compound & symmetry & system & theory & remark & result \\
\hline
amorphous oxide with a metal composition of In:Ga:Zn = 5:1:3 & - & In atom (bonded to 5 O; 3.77 Å from the defect) at an O vacancy holding one H (charge -1; as H on metal; the missing O was bonded to 1 In, 1 Ga and 1 Zn; nearest metals Zn at 1.5 Å, In at 2.1 Å, Ga at 2.5 Å, Zn at 3.3 Å and Zn at 3.4 Å) & DFT (r2SCAN) & not checked against measurements; a learned potential made the glass; it may ionize in a larger cell; metals trap two of the electrons, and in HSE06 such forms are almost never as stable as charge +1; without the cell's charged background, about 0.2 eV higher per unit of positive charge; with the core hole its sign may differ & initial-state In 1s core-level binding energy shift relative to the In average in the defect-free film 0.09 eV; initial-state contribution to the In 1s binding energy shift, referenced to the same atom with no defect present 0.04 eV \\
single W adatom on Al-substituted Cu(111) (Al in 1/4 of the top layer) & - & - & DFT-PBEsol & not checked against measurements; functionals disagree on its spin; the added element's arrangement is assumed & E$_{d}$ (hopping, easiest direction) 0.292 eV; activation energy for adatom exchange with a surface atom 0.641 eV \\
anatase TiO2 & I41/amd & Co on Ti's site, in the growth that favours it most, with chemical potentials relative to the elements of -1.77 eV for Co and -7.8 eV for Ti & r2SCAN with HSE06 band edges & not checked against measurements & formation energy for E$_{F}$ in the middle of the band gap 1.69 eV \\
amorphous In-Ga-O with In:Ga = 1:1 & - & metal atom (of those within 4 Å) whose 1s level changes most at interstitial H (charge +1) & LAK ΔSCF on r2SCAN geometries & not checked against measurements; a learned potential made the glass; some sites include a lasting rearrangement of the glass & 1σ scatter in ΔE$_{B}$(Ga 2p) over 13 sites where the atom is Ga 0.27 eV; 1σ scatter in ΔE$_{B}$(In 3d) over 19 sites where the atom is In 0.26 eV \\
clean Co(0001) single-crystal surface & - & ordered monolayer of the phosphonic acid C12H27O3P (R-PO(OH)2 → RPO3H* + ½ H2, R = dodecyl) & rev-vdW-DF2 & this kind of calculation missed its lab check & coverage Γ of lowest E per molecule (tested at 3.17, 3.81 and 4.76) 4.76 molecules/nm² \\
Cl adsorbed on the Si-terminated (112) surface of tetragonal MoSi$_{2}$ with 16.9 preadsorbed F atoms per nm² & - & slab cell with a surface area of 1.24 nm² & r2SCAN+rVV10//rev-vdW-DF2 & the same calculation in rev-vdW-DF2 missed its lab check on clean surfaces; the surface itself rearranges; the layer rearranges into a higher form than its reference, and a lower one may exist; the layer has a lower arrangement that the search missed; may include a further rebuilding of the surface & adsorption energy, with more negative values meaning stronger binding -2.59 eV; adsorption energy relative to that on the clean surface (positive = destabilized) 1.29 eV \\
CH$_{4}$(ads) on TiSi$_{2}$(111) (C54 phase, Si-terminated, precovered with CH$_{3}$ at 10.3 × 10¹⁴ cm⁻²) & - & slab cell with a surface area of 1.36 nm² & rev-vdW-DF2 & this method missed its lab check on clean surfaces; the surface itself rearranges; the layer rearranges into a lower form than its reference; the layer has a lower arrangement that the search missed; may include a further rebuilding of the surface & adsorption energy, with more negative values meaning stronger binding -0.14 eV; adsorption energy relative to that on the clean surface (positive = destabilized) -0.01 eV \\
perovskite BaTiO$_{3}$ with 1 In_Ti and 1 Ta_Ti substitutions in 8 formula units & - & lowest-energy config. found, stress = 0, SG Cm & DD-PBE0 on r2SCAN+rVV10 geometries & not checked against measurements & computed band gap 3.76 eV \\
β-Ga$_{2}$O$_{3}$ & C2/m & S substituting for O next to Zn substituting for Ga (S$_\text{O}$–Zn$_\text{Ga}$), charge 0, spin 1/2, on the Ga site with 4 O at a mean 1.84 Å and the O site with 3 Ga at a mean 1.91 Å, about Cs symmetry, nucleus: S with 1 Zn at 2.31 Å and 2 Ga at 2.31 to 2.32 Å, part of the defect and with the most spin & DD-PBE0 on HSE06 geometries & this charge is never the stable one; the isotropic part lacks core polarization & ³³S Fermi contact hyperfine coupling 18.7 MHz; dipolar part T of the ³³S hyperfine tensor (A∥ = A$_{iso}$ + 2T) 74.5 MHz \\
clean Pt(111) single-crystal surface & - & ordered monolayer of the carboxylic acid C11H5F17O2 (R-COOH → RCOO* + ½ H2, R = 1H,1H,2H,2H-perfluorodecyl), coverage 2.5 molecules nm⁻², 1 per surface cell & r2SCAN+rVV10 on rev-vdW-DF2 geometries & not checked against measurements & ΔE$_{rxn}$ per molecule (vs uncoated surface + gas, negative if favourable) -1.13 eV; φ (uncoated substrate) 5.84 eV \\
amorphous In-Zn-O with In:Zn = 1:2 & - & H atom (neighbours Zn at 1.75 Å (which has 3 O), Zn at 1.80 Å (3 O), In at 2.10 Å (5 O); nearest O at 2.67 and 2.69 Å) at an O vacancy holding two H (charge 0; as two H on metals; the missing O was bonded to 1 In and 3 Zn; nearest metals Zn at 1.9 Å, Zn at 2.0 Å, In at 2.1 Å, Zn at 2.7 Å and Zn at 2.9 Å) & DFT (r2SCAN) & such values missed their lab check, which had only other elements; a learned potential made the glass & electric quadrupole coupling constant C_Q of the ²H nucleus -0.036 MHz; asymmetry parameter η of the electric field gradient tensor 0.72 \\
α-cristobalite SiO2(101) with 4.9 single silanols per nm² & - & band of the Si-O stretch of OH bonded to Si (mixed with the motion of the slab's own bonds; bend of OH bonded to Si; the higher in wavenumber of 2 such; 2 modes per cell) at the reacting site before the step O-MoCl4* + N2H4 → O-MoCl3(NHNH2)* + HCl (earlier: MoCl5 binds at O-H and loses Cl as HCl), 1.6 nm² cell & DFT-PBEsol & - & average length of the bonds undergoing the stretching vibration 1.633 Å \\
clean Si-Co-Si trilayer-terminated CoSi$_{2}$(111) & - & C atom (bonded to 3 H and N; one of 8 alike) of intact adsorbed Hf(NMe2)4, surface concentration Γ = 0.91 nm⁻² & PBEsol ΔSCF on r2SCAN+rVV10 geometries & not checked against measurements & core-level C 1s binding-energy shift (relative to C bonded to 3 H and N in gaseous Hf(NMe2)4, a mean over 8 such atoms, after adding the adsorbate-free surface's work function) -0.29 eV \\
Si & Fd$\bar{3}$m & Co on Si's site at the 30° Shockley partial, Burgers vector 1/6⟨112⟩, line along ⟨110⟩, glide plane (111), core structure: glide set, with its core atoms paired along the line, one defect per 15.4 Å of line & HSE06 on r2SCAN geometries & not checked against measurements & ground-state charge of the core-segregated defect with E$_{F}$ at the middle of the band gap -1 e; lowest-formation-energy charge state in the bulk crystal, E$_{F}$ at midgap -1 e; core-site defect level (0/-1) above bulk E$_{v}$ 0.23 eV; ε(+1/0) − E$_{VBM}$ in the bulk 0.16 eV; ε(0/-1) − E$_{VBM}$ in the bulk 0.53 eV; ε(-1/-2) − E$_{VBM}$ in the bulk 0.93 eV \\
free-standing (100) slab of antipolar orthorhombic (Pbca) HfO$_{2}$ with 6 cation layers & - & each surface loses 2 O per 26 Å² cell and gains 2 F per O lost, hkl referred to a 10.0 × 5.2 × 5.0 Å cell & r2SCAN+rVV10 & not checked against measurements; the bare film is only metastable & ΔE$_{rxn}$ per O exchanged for 2 F (clean-slab reference, HF consumed, H$_{2}$O formed, negative if favored) -2.726 eV; Δ(E$_{vac}$ − E$_{VBM}$) relative to the bare film (bulk VBM, mean of the two faces) -0.09 eV \\
amorphous In$_{2}$O$_{3}$ (a-In$_{2}$O$_{3}$) & - & O atom (bonded to 4 In; 3.42 Å from the defect) at interstitial H (charge -1; as a hydroxyl; nearest metals In at 2.5 Å, In at 2.7 Å, In at 2.9 Å, In at 2.9 Å and In at 3.1 Å) & DFT (r2SCAN) & such values missed their lab check; a learned potential made the glass; the structure isn't a minimum in HSE06; it may ionize in a larger cell; metals trap two of the electrons, and in HSE06 such forms are almost never as stable as charge +1 & oxygen-17 quadrupolar coupling C_Q 1.96 MHz; asymmetry parameter η of the electric field gradient tensor 0.32 \\
rutile SnO2 & P42/mnm & Rh on Sn's site, charge 0, spin 1/2, about D2h symmetry, nucleus: Sn with 6 O at 2.06 to 2.07 Å, 5.87 Å from the atom with the most spin, mean of 4 alike & r2SCAN on HSE06 geometries & the isotropic part lacks core polarization & a$_{iso}$(¹¹⁹Sn) 2.92 MHz; axial component b of the tin-119 hyperfine tensor (A∥ = A$_{iso}$ + 2b) -0.06 MHz \\
the reaction SiHCl3* → SiCl3* + H* on Si-terminated NbSi2(10-12) precovered with 6.5 Br per nm² & - & 1.53 nm² cell & rev-vdW-DF2 & the barrier may be too high, as the path starts above the reactants' lowest state; the surface itself rearranges; the layer rearranges into a higher form than its reference, and a lower one may exist & stretched Si-H bond length in the TS geometry (bond breaking) 1.64 Å; TS imaginary mode frequency with a frozen slab (absolute value) 116 cm⁻¹; Bader charge on the adsorbate in the transition state (net) -0.23 e; zero-point energy correction to the forward activation energy -0.06 eV \\
amorphous In-Ga-O with In:Ga = 1:2 & - & O atom (bonded to 2 In and 1 Ga; 3.44 Å from the defect) at an O vacancy holding one H (charge -1; as H on metal; the missing O was bonded to 3 Ga; nearest metals Ga at 2.0 Å, Ga at 2.0 Å, Ga at 2.6 Å, In at 3.2 Å and Ga at 3.3 Å) & DFT (r2SCAN) & such values missed their lab check; a learned potential made the glass; metals trap two of the electrons, and in HSE06 such forms are almost never as stable as charge +1 & oxygen-17 quadrupolar coupling C_Q 5.33 MHz; asymmetry parameter η of the electric field gradient tensor 0.56 \\
HfO$_{4}$Zr & Pc & Y substituting for Zr next to a H interstitial defect (Y$_\text{Zr}$–H$_\text{i}$), polar orthorhombic phase, Hf and Zr in alternate (001) planes, charge -1, spin 1/2, about C1 symmetry, nucleus: Zr with 7 O at 2.04 to 2.31 Å, 3.55 Å from the atom with the most spin & r2SCAN on HSE06 geometries & this charge is never the stable one & Voronoi atomic spin population ρ 0.011 electrons \\
amorphous Ga-Zn-O with Ga:Zn = 5:1 & - & Ga atom (bonded to 4 O; 3.85 Å from the defect) at interstitial H (charge -1; as H on metal; nearest metals Ga at 1.6 Å, Zn at 1.9 Å, Ga at 3.0 Å, Ga at 3.2 Å and Ga at 3.2 Å) & DFT (r2SCAN) & such values missed their lab check; a learned potential made the glass; usually not the lowest form at this charge & ⁷¹Ga quadrupole coupling C_Q (eQV_zz/h) 15.7 MHz; asymmetry parameter η of the electric field gradient tensor 0.15 \\
the aqueous cleavage of the Si-O bond of Si(OH)F2-OSiH3 (a cluster model of SiO2) by acid hydrolysis with H3O⁺ & - & 1 further explicit water, etchant at 1 mol/L, associative path & DLPNO-CCSD(T)/CBS//B3LYP-D4 plus ωB97M-V/SMD solvation & this method missed its lab check; with so few waters the barrier may be far off & Δ‡G at 25 °C (greatest increase from the reactants or any preceding local minimum) 105.2 kJ mol⁻¹; log10 of the reaction rate per bond in 1/s from the Eyring equation at 25 °C with 1 M etchant -5.6 \\
Ir & Fm$\bar{3}$m & free-standing 2.04 nm diameter [100] nanowire, 88 atoms/cell & DFT (r2SCAN) & - & average change in bond distances from the unrelaxed bulk cut to the optimized geometry -0.9 %; largest center-to-center distance between atoms across the nanowire 19.4 Å \\
the aqueous cleavage of the Si-Si bond of SiH(SiH3)2-SiH3 (a cluster model of silicon) by F⁻ & - & 2 further explicit waters, etchant at 1 mol/L, associative path & ωB97M-V/SMD//B3LYP-D4 & this method missed its lab check & electronic energy of the pre-reaction complex with respect to the separated reactants -30.1 kJ mol⁻¹; relative electronic energy of TS1 (Si–F bond forming, separated reactants = 0) -6.4 kJ mol⁻¹; electronic energy of formation of the first intermediate (adduct) from the isolated reactants -14.3 kJ mol⁻¹; second-transition-state electronic energy ΔE measured from the isolated reactants (Si–Si bond scission) 44.1 kJ mol⁻¹; INT2 electronic energy relative to infinitely separated reactants (bond broken, new substituent on the central atom) 36.2 kJ mol⁻¹; relative electronic energy of the third saddle point, Si-O bond forming and one H transfer, referenced to the infinitely separated reactants 51.4 kJ mol⁻¹ \\
monoclinic O$_{2}$Zr & - & Ta substituting for Zr next to an O monovacancy (Ta$_\text{Zr}$–V$_\text{O}$), charge 0, spin 1/2, on the O site with 4 Zr at a mean 2.21 Å, about C1 symmetry, nucleus: Ta with 6 O at 2.03 to 2.22 Å, part of the defect and with the most spin & PBEsol on HSE06 geometries & transition-metal guests' couplings missed their lab check; much of the isotropic part may be the PAW potential's error; the PAW potential made test molecules' isotropic parts too large; the orbital term is left out, and may be large; the isotropic part lacks core polarization & isotropic hyperfine coupling constant of ¹⁸¹Ta -134 MHz \\
fluorinated hexagonal (wurtzite) ZnO(10$\bar{1}$0) with a surface F density of 11.9 nm⁻² & - & Cl atom (bonded to 2 Zn of the surface) of reacted SiH2Cl2 (split into ClFH2Si (with F from the slab, with no bond to the surface) and Cl (on Zn)), surface concentration Γ = 0.75 nm⁻² & r2SCAN+rVV10 & the surface is metastable, as it has a lower form; other products may be lower & minimum adsorbate–substrate bond length d(Cl–Zn) 2.30 Å; distance from Cl to the farthest surface Zn atom bonded to it 2.31 Å; vertical offset Δz from the highest non-H atom of the pre-adsorption surface 0.4 Å \\
C & Fd$\bar{3}$m & Si on C's site at the Lomer edge dislocation, Burgers vector 1/2⟨110⟩, line along ⟨110⟩, glide plane (001), core structure: 5/7 ring, one defect per 10.1 Å of line & HSE06 on r2SCAN geometries & the same calculation in r2SCAN missed its lab check in Si; the crystal between the cell's cores is strongly sheared & binding energy to the dislocation in charge state 0 (positive = attractive) 4.52 eV \\
near-interfacial As-centered dangling bond (back-bond atoms: 2 Ga) in Al$_{2}$O$_{3}$-covered, As-terminated GaAs(001) & - & 0.7 Å into the GaAs from interface 1, the upper As-terminated (001) face of GaAs against Al2O3, total charge 0, reaction: among the atoms of As-H + H2O, a step that breaks As-H and O-H and forms As-As, Al-O and H-H & RPBE + transition-state theory with a kT/h prefactor & one path at one site in one model; a more direct path may be much lower; not checked against measurements & log10 of the backward rate constant in s⁻¹, including ZPE correction, at 125 °C 1.4; log10 of the backward rate constant in s⁻¹, including ZPE correction, at 400 °C 6.3 \\
non-crystalline LaAlO$_{3}$ & - & reaction Al-O + NH3 → Al-NH2 + H-O of one molecule with one Al-O bond, bare glass, at a typical 1.79 Å Al–O bond, attacked Al bonded to 4 O, leaving O to 2 Al and 1 La at 93° and 126° to the bond & r2SCAN+rVV10 & a learned potential made the glass & Bader charge on the attacked Al atom 2.47 e; Bader charge of the leaving oxygen -1.63 e \\
beta-N$_{4}$Si$_{3}$ & P6$_{3}$/m & Ge substituting for Si next to a H interstitial defect (Ge$_\text{Si}$–H$_\text{i}$), net spin moment: 1 μB for charge -2, 0 μB for charge -3, metastable defect configuration for charge -3 & DD-r2SCAN & it has rearranged away from the named sites; one charge is never the lowest (negative U); the pair isn't bound at some charges & (3−/2−) thermodynamic transition level above the valence band edge 6.45 eV; (3−/2−) thermodynamic transition level below the conduction band edge 0.50 eV \\
alpha-Al$_{2}$O$_{3}$ & R$\bar{3}$c & Au substituting for Al (Au$_\text{Al}$), charge -1, spin 1/2, about C1 symmetry, nucleus: Au with 6 O at 2.05 to 2.42 Å, part of the defect and with the most spin & PBEsol on HSE06 geometries & - & Voronoi atomic spin population ρ 0.505 electrons \\
transfer of a N(CH$_{3}$)$_{2}$ ligand from adsorbed Al(N(CH$_{3}$)$_{2}$)2(EtCp) to the Al/Ru-terminated RuAl(110) surface, leaving Al(N(CH$_{3}$)$_{2}$)(EtCp)* & - & - & r2SCAN+rVV10//rev-vdW-DF2 & the same calculation in rev-vdW-DF2 missed its lab check; the slab's lower magnetic state isn't used & apparent activation barrier, referenced to the gas-phase reactant -3.23 eV \\